{"formula": "Ir (111) on top of rhombohedral trifluoride-structured AlF3 (11−20)", "xc": "r2SCAN+rVV10 with HSE06 band edges", "n-type SBH [eV]": 2.35}
{"formula": "Fm-3m KCl(100) on P4/mmm K2PdCl4(001)", "xc": "r2SCAN+rVV10 with HSE06 band edges", "VBO (film − the substrate) [eV]": -0.851, "CBO (film − the substrate) [eV]": 2.69}
{"formula": "Sc3MgO", "sg": "No. 194", "xc": "r2SCAN", "remark": "the magnetic order is undecided", "highest magnetic moment on any atom [μB]": 0.11, "magnetization [T]": 0.01, "Fermi-level spin polarization magnitude [%]": 18}
{"formula": "W/BeTe (001) Schottky contact", "xc": "r2SCAN", "γ_int [J/m^2]": 2.37}